compound & symmetry & method & result \\
\hline
Ta2V4N3 & C2/m & DFT (r2SCAN) & near-Fermi-level density of states (DOS, window half-width ≈ 0.4 eV) 0.563 states/eV per atom; frequency of the highest optical mode at Γ in the computed cell 711.8 cm-1; mixing enthalpy with respect to P-31m Ta2N and P-31m V2N 44.55 meV atom⁻¹ \\
epsilon-iron & - & PBEsol+SOC & near-Fermi-level density of states (DOS, window half-width ≈ 0.4 eV) 1.284 states/eV per atom \\
ordered CoAlSi0.5Ge0.5 & Imma, No. 74 & GAM & near-Fermi-level density of states (DOS, window half-width ≈ 0.4 eV) 0.510 states/eV per atom; spin polarization P close to the Fermi level 1.10 %; maximum spin magnetic moment on a single atom 0.103 μ_B \\
HfNTiZr2 & Pmmm, No. 47 & HSE12 & near-Fermi-level density of states (DOS, window half-width ≈ 0.4 eV) 0.617 states/eV per atom; mixing enthalpy with respect to P4/mmm Hf2Zr2N and P4/mmm Ti2Zr2N -5.910 meV atom⁻¹ \\
Cu2GeSSe2TeZn & P1, No. 1 & PBEsol+D3(BJ) & near-Fermi-level density of states (DOS, window half-width ≈ 0.4 eV) 0.142 states/eV per atom \\
ReTi2V9 & Cmmm, No. 65 & DFT (r2SCAN) & near-Fermi-level density of states (DOS, window half-width ≈ 0.4 eV) 1.400 states/eV per atom \\
ordered MgZn0.75Cd0.25In & P-43m, No. 215 & optB88-vdW & near-Fermi-level density of states (DOS, window half-width ≈ 0.4 eV) 0.356 states/eV per atom \\
As2Bi5In7 & R3m, No. 160 & DFT (r2SCAN) & near-Fermi-level density of states (DOS, window half-width ≈ 0.4 eV) 0.098 states/eV per atom \\
Nb4NiPd3Ta4 & I4mm, No. 107 & DFT (r2SCAN) & near-Fermi-level density of states (DOS, window half-width ≈ 0.4 eV) 0.757 states/eV per atom; mixing enthalpy with respect to P4/nmm TaNbPd and P4/nmm TaNbNi 11.56 meV atom⁻¹ \\
CoHf2 & I4/mcm, No. 140 & optB88-vdW & near-Fermi-level density of states (DOS, window half-width ≈ 0.4 eV) 1.024 states/eV per atom \\
TaNi2 & I4/mmm & DFT (LDA) & near-Fermi-level density of states (DOS, window half-width ≈ 0.4 eV) 0.497 states/eV per atom \\
ordered GeS0.5Se1.5 & Pmn21, No. 31 & r²SCAN+D3(BJ) & near-Fermi-level density of states (DOS, window half-width ≈ 0.4 eV) 0.233 states/eV per atom \\
WC-type molybdenum phosphide & - & DFT (PBEsol) & near-Fermi-level density of states (DOS, window half-width ≈ 0.4 eV) 0.394 states/eV per atom; free-carrier plasma energy averaged over all directions 5.562 eV; bare in-plane plasma frequency ωp,ab 5.262 eV; ħω_p,c 6.118 eV; orientation-averaged ρλ product 11.02 10⁻¹⁶ Ω m²; basal-plane resistivity scaling figure of merit (ρ0λ) 12.46 10⁻¹⁶ Ω m² \\
AlLaYZn & Imm2, No. 44 & hybrid DFT (HSE06) & near-Fermi-level density of states (DOS, window half-width ≈ 0.4 eV) 0.564 states/eV per atom \\
PbSe2 & Fd-3m & DFT (PBEsol) & near-Fermi-level density of states (DOS, window half-width ≈ 0.4 eV) 0.735 states/eV per atom; frequency of the highest optical mode at Γ in the computed cell 140.9 cm-1 \\
NbTiZn6Zr4 & I4/mmm, No. 139 & r²SCAN+rVV10 & near-Fermi-level density of states (DOS, window half-width ≈ 0.4 eV) 0.585 states/eV per atom \\